Simulation summary

Task: estimate the rev-vdW-DF2//r2SCAN+rVV10 result for the reaction O-H* + Ru(EtCp)2 → O-Ru(EtCp)* + EtCpH (Ru(EtCp)2 = bis(ethylcyclopentadienyl)ruthenium) at a full inhibitor layer of benzotriazole (bound by benzotriazole + OH* → C6H4N3* + H2O; 2.1 per nm²), less one molecule per cell, on amorphous SiO₂ with 4.1 OH/nm² (supercell area of 1.45 nm²) (remark: not checked against measurements; one patch of a glass that a learned potential made; the reference layer relaxed to a lower form; the slab has a lower form).
Answer: ΔETS (vs. separated reactants) 0.83 eV, activation energy Ea referenced to the adsorbed state 1.64 eV, ΔE_rxn (separated reactants → adsorbed products) 0.23 eV and E(separated products) − E(separated reactants) 1.54 eV

Task: estimate the r2SCAN-D4//ωB97X-D3(BJ) result for the gas-phase dissociative electron attachment e⁻ + SnMe2(SiH3) → SnMe2⁻ + SiH3 (remark: not checked against measurements).
Answer: thermodynamic threshold (T = 0 K) 0.77 eV